Computed values

crystal, symmetry, case, theory, remark, base-10 logarithm of the number of vacancies per host atom needed to bind half of the bromine atoms at 100 °C, base-10 logarithm of the number of vacancies per host atom needed to bind half of the bromine atoms at 400 °C, base-10 logarithm of the number of vacancies per host atom needed to bind half of the bromine atoms at 800 °C
Al3Sc, "Pm-3m, No. 221", Br bound to the Al vacancy, r2SCAN meta-GGA, not checked against measurements, -49.9, -27.7, -17.4